DFT results

rev-vdW-DF2 predicts that the reaction Si(CH3)(OC(CF3)(CHC(CF3)(O)))* → SiOC(CF3)(CHC(CF3)(O))* + CH3* on Ir(111) (remark: this method missed its lab check) has an activation barrier from the adsorbed reactant of 1.27 eV.
r²SCAN+rVV10//rev-vdW-DF2 predicts that the reaction MeCpH* → (MeCp)* + H* on Pt(111) (MeCpH: 1-methylcyclopentadiene) (remark: the same calculation in rev-vdW-DF2 missed its lab check) has an activation barrier from the adsorbed reactant of 0.75 eV and an energy of the transition state relative to the gas-phase reactant of -2.15 eV.
r²SCAN+rVV10//rev-vdW-DF2 predicts that the surface dissociation step Al(CH2CHCH2)I2* + * → Al(CH2CHCH2)I* + I* on Al/Ni-terminated NiAl(110) (remark: the same calculation in rev-vdW-DF2 missed its lab check; a bond is so stretched that an adsorbate may be little more than its pieces) has an activation barrier from the adsorbed reactant of 0.21 eV.
r²SCAN+rVV10//rev-vdW-DF2 predicts that dissociation of adsorbed HN(CH3)2 into N(CH3)2* and H* on Si-terminated TaSi2(10-12) (remark: the same calculation in rev-vdW-DF2 missed its lab check) has an activation barrier from the adsorbed reactant of 1.00 eV and an energy of the transition state relative to the gas-phase reactant of -0.30 eV.
RPBE//rev-vdW-DF2 gives the reaction acac* → CH3C(O)CHC(CH2)O* + H* on Ru(10-11) (acac: acetylacetonate) an activation barrier from the adsorbed reactant of 0.17 eV.
rev-vdW-DF2 gives ring scission on Cu(111) (*cyclo[CH2CHCHCHCHCH] → *CH2CHCHCHCHCH) (remark: this method missed its lab check) an activation barrier from the adsorbed reactant of 1.76 eV.
optB88-vdW//rev-vdW-DF2 predicts that the reaction Al(N(CH3)2)2Br* → Al(N(CH3)2)Br* + N(CH3)2* on Al-terminated Al3Ta(110) (remark: the same calculation in rev-vdW-DF2 missed its lab check) has an activation barrier from the adsorbed reactant of 0.98 eV and an energy of the transition state relative to the gas-phase reactant of -2.19 eV.
RPBE//rev-vdW-DF2 gives Al(C2H5)3_ad → Al(C2H5)2_ad + C2H5_ad on CuAl2(001) (θ phase, Al-terminated, 1.1 preadsorbed acac/nm²) (1.83 nm² cell, acac: acetylacetonate) (remark: the surface itself rearranges; it may split as it lands) an activation barrier from the adsorbed reactant of 0.27 eV.